Calculated properties

1. W on Te's site in free-standing monolayer 2H-MoTe2: DFT-HSE06 (remark: not checked against measurements) formation energy, neutral charge state, elemental references bcc W and solid Te 4.80 eV